Simulation summary

* bare cubic TaN(100), distorted, surface Ta atom (bonded to 5 N, and to Cl of the adsorbate; 0.6 Å below the adsorbate-free surface's top heavy atom) beside reacted Cl2 (split into 2 × Cl (on Ta)), coverage 0.65 per nm²: r2SCAN ΔSCF on r2SCAN+rVV10 geometries (remark: its lab check passed, but had no case like this; the thin slab distorts; the surface is metastable, as it has a lower form; the slab is probably too thin, so it may be 0.4 eV off; its calibration, in a metal, may not carry over; other products may be lower) core-level Ta 4f7/2 binding energy (from the Fermi level, calibrated to one measured line) 23.77 eV